r²SCAN with semicore states run on amorphous Ga-Zn mixed oxide with a molar Ga-to-Zn ratio of 1:5, 12 Ga atoms, defect-free, quenched sample 5 (remark: such values missed their lab check; a learned potential made the glass) finished: mean absolute ⁷¹Ga NQCC (C_Q) over all Ga nuclei = 15.0 MHz
LAK on r²SCAN geometries run on amorphous In-Ga mixed oxide with a molar In-to-Ga ratio of 1:1, 36 Ga atoms, defect-free, quenched sample 7 (remark: such values missed their lab check; a learned potential made the glass) finished: mean absolute ⁷¹Ga NQCC (C_Q) over all Ga nuclei = 17.1 MHz, ⟨abs(C_Q)⟩ of ⁷¹Ga over the 25 sites with 4 Ga–O bonds each = 16.6 MHz, ⟨abs(C_Q)⟩ of ⁷¹Ga over the 11 sites with 5 Ga–O bonds each = 18.3 MHz